* AlH₂(N(CH₃)₂) adsorbate on the Al/Rh-terminated (110) surface of RhAl: rev-vdW-DF2 smallest bond length between Al of the adsorbate and Rh of the surface 2.43 Å, shortest adsorbate-surface Al-Al bond length 2.92 Å, smallest bond length between H of the adsorbate and Rh of the surface 1.65 Å, Al–N bond length in the adsorbate 1.78 Å, C–N bond length in the adsorbate 1.46 Å, max. Al-H bond length (adsorbate) 2.00 Å